Simulation summary

Crystal	Symmetry	Case	Functional	Remark	Result
Ga2TeSe	-	neutral gallium-on-tellurium antisite (GaTe) in a sheet, 32-atom cell	vdW-DF-cx	doubtful	total spin moment m_s of the cell 0.500 μB; highest spin moment of any atom 0.127 μB
FePd8	I4/mmm	neutral oxygen interstitial defect (O_{i}), 27-atom cell	r²SCAN	doubtful	total spin moment m_s of the cell 18.54 μB
cubic perovskite BZO	-	gadolinium substituting for barium (GdBa), 25% Gd	PBEsol	doubtful	total spin moment m_s of the cell 6.6 μB; highest spin moment of any atom 6.676 μB
CoCuAl	F-43m	Zn substituting for Cu, 1 in 8	rMS-RPBEl	doubtful	total spin moment m_s of the cell 10.58 μB
W3Se2Te4	P3m1	tantalum substituting for tungsten (TaW) (site 2 of 3), 1 in 12	r2SCAN+rVV10	doubtful	total spin moment m_s of the cell 0.292 μB; highest spin moment of any atom 0.051 μB
Mn3Al9Si	P63/mmc	zinc substituting for aluminum (ZnAl) (13-fold site), 1 in 18	PBEsol	doubtful: the moment doesn't fit the electron count, so bands are partly filled on this k-mesh	total spin moment m_s of the cell 4.003 μB; highest spin moment of any atom 1.081 μB
Hf3Ge3N8	C2	Al substituting for Ge (site 1 of 2), 1 in 6	WC	-	total spin moment m_s of the cell 0.998 μB; highest spin moment of any atom 0.152 μB
Ba4BiI5	Immm	neutral I vacancy (6-fold site), 30-atom cell	mTASK	-	total spin moment m_s of the cell 1.006 μB; highest spin moment of any atom 0.031 μB
zinc-blende CdS	F-43m	Gd substituting for Cd, 1 in 16	EV93	doubtful	total spin moment m_s of the cell 6.829 μB; highest spin moment of any atom 6.547 μB
Ti3NbMn4	Pmmm	cadmium substituting for manganese (CdMn) (next to 4 Nb and 4 Ti), 12.5% Cd	TM	doubtful	total spin moment m_s of the cell 1.79 μB
H2Cu3O2F4	P21/c	chlorine substituting for oxygen (ClO), 1 in 8	r²SCAN	not the ground state; doubtful	total spin moment m_s of the cell 11 μB
Ti4RhCo	P4/mmm	neutral Rh vacancy, 24-atom cell	optPBE-vdW	doubtful: the run may have ended in a false, metastable or unconverged electronic or spin state	total spin moment m_s of the cell 0.002 μB; highest spin moment of any atom 0.001 μB
Cd3Hg3S5Te	P3m1	aluminum substituting for mercury (AlHg) (site 3 of 3), 1 in 9	LDA	doubtful	total spin moment m_s of the cell 0.000 μB; highest spin moment of any atom 0.000 μB
CaAl2S2Se2	Cccm	neutral aluminum self-interstitial (Al_{i}), 56-atom cell	r²SCAN	-	total spin moment m_s of the cell 1 μB
potassium plumbite	P-1	fluorine substituting for oxygen (FO) (site 1 of 4), 1 in 16	r2SCAN+rVV10	-	total spin moment m_s of the cell 1 μB
MgCdZn2O4	P-42m	neutral magnesium monovacancy (VMg), 32-atom cell	PBEsol	-	total spin moment m_s of the cell 1.933 μB; highest spin moment of any atom 0.245 μB
Fe3Co5	R-3m	gallium substituting for cobalt (GaCo) (next to 8 Co), 1 in 20	r²SCAN	doubtful	total spin moment m_s of the cell 70.2 μB
bridgmanite (magnesium metasilicate)	-	gallium substituting for magnesium (GaMg), 1 in 8	r2SCAN+rVV10	-	total spin moment m_s of the cell 1 μB; highest spin moment of any atom 0.295 μB
KNaPtTe2	Cmc21	antimony substituting for tellurium (SbTe) (7-fold site), 1 in 12	r2SCAN+D3(BJ)-ATM	-	total spin moment m_s of the cell 1 μB; highest spin moment of any atom 0.248 μB
CaFeOSe	Pnma	neutral Fe interstitial, 32-atom cell	r2SCAN+rVV10	-	total spin moment m_s of the cell 2 μB; highest spin moment of any atom 3.281 μB
Ag2SnSe3	Fdd2	manganese substituting for silver (MnAg) (site 1 of 3), 1 in 8	MS-PBEl	doubtful: the moment doesn't fit the electron count, so bands are partly filled on this k-mesh	total spin moment m_s of the cell 4.356 μB; highest spin moment of any atom 4.216 μB
Pt2B	P63/mmc	cobalt substituting for platinum (CoPt), 1 in 16	AM05	doubtful	total spin moment m_s of the cell 1.483 μB
Ca2MnI6	-	Br substituting for I in a sheet, 1 in 24	PBEsol	-	total spin moment m_s of the cell 20 μB; highest spin moment of any atom 4.505 μB
BaSrCaFeO6	F-43m	neutral oxygen monovacancy (VO), 30-atom cell	HSE06	-	total spin moment m_s of the cell 10 μB; highest spin moment of any atom 2.740 μB
Cu2HgSiS4	Pmn21	Cr substituting for Si, 1 in 4	PBEsol	-	total spin moment m_s of the cell 2 μB; highest spin moment of any atom 1.824 μB
ZrTi3O8	P-4m2	neutral titanium monovacancy (VTi) (site 1 of 2), 48-atom cell	optPBE-vdW	-	total spin moment m_s of the cell 3.998 μB; highest spin moment of any atom 0.640 μB
orthorhombic perovskite yttrium scandate	-	rhenium substituting for scandium (ReSc), 1 in 8	PBEsol	-	total spin moment m_s of the cell 2 μB
In7GaAs6Sb2	Pm	neutral indium monovacancy (VIn) (site 2 of 7), 32-atom cell	r²SCAN	doubtful: the moment doesn't fit the electron count, so bands are partly filled on this k-mesh	total spin moment m_s of the cell 0.667 μB; highest spin moment of any atom 0.062 μB
orthorhombic perovskite strontium hafnate	Pnma	manganese substituting for hafnium (MnHf), 1 in 8	MS0	-	total spin moment m_s of the cell 3 μB; highest spin moment of any atom 2.726 μB
AcZn2PN4	I-42m	neutral nitrogen monovacancy (VN), 32-atom cell	PBEsol	doubtful: the moment doesn't fit the electron count, so bands are partly filled on this k-mesh	total spin moment m_s of the cell 0.574 μB; highest spin moment of any atom 0.027 μB
Hg3Te2Cl2	I213	arsenic substituting for tellurium (AsTe), 1 in 8	rMS-RPBEl	-	total spin moment m_s of the cell 0.998 μB; highest spin moment of any atom 0.233 μB
Cr4AuGaC2	P-6m2	boron substituting for carbon (BC), 1 in 8	HSE06	-	total spin moment m_s of the cell 40.58 μB; highest spin moment of any atom 2.752 μB